Computed values

LiNbO2 (P63/mmc), Au substituting for Nb, 1 in 8
functional: r2SCAN
substitution energy: 7.97 eV

ordered InAs$_{0.8}$Sb$_{0.2}$ (I$\bar{4}$)
functional: GFN1-xTB (tight binding)
VRH shear modulus G: 11.83 GPa
aggregate Young's modulus Y (VRH): 32.86 GPa
single-crystal elastic constant C11: 61.95 GPa
single-crystal elastic constant C12: 40.93 GPa
single-crystal elastic constant C13: 44.15 GPa
single-crystal elastic constant C33: 59.49 GPa